First-principles data

DFT-LDA gives monoclinic ordered BaLaAgSe0.5S2.5 (space group Cm) (remark: doubtful: it includes the strain energy of another functional's geometry) a formation energy of -1.7 eV/atom.
r2SCAN meta-GGA gives orthorhombic N4TiVW2 (space group Pmm2) a formation energy of -0.9 eV/atom.
Measurements on O4V2Zn (Fd-3m) find an ordered moment of 0.8 μB (for V). DFT (PBEsol) predicts that normal spinel O4V2Zn (remark: not the ground state) has a density of states within about 0.4 eV of the Fermi level of 0.652 states/eV per atom, a spin polarisation near the Fermi level of 72.02 % and a largest spin moment on one atom of 1.512 μB.
rVV10 predicts that orthorhombic CrIrTe (space group Cmcm) has a density of states within about 0.2 eV of the Fermi level of 0.432 states/eV per atom.